DFT results

r²SCAN on HSE06 geometries predicts that N on O's site next to a vacancy of O in MgO (Fm-3m) (charge +2, spin 1/2, about C2 symmetry, nucleus: Mg with 5 O at 2.08 to 2.13 Å and 1 N at 2.22 Å, 2.22 Å from the atom with the most spin, mean of 2 alike) (remark: the isotropic part lacks core polarization) has an isotropic ²⁵Mg hyperfine coupling a of 2.51 MHz and an axial ²⁵Mg hyperfine coupling b (A∥ = a + 2b) of -0.14 MHz.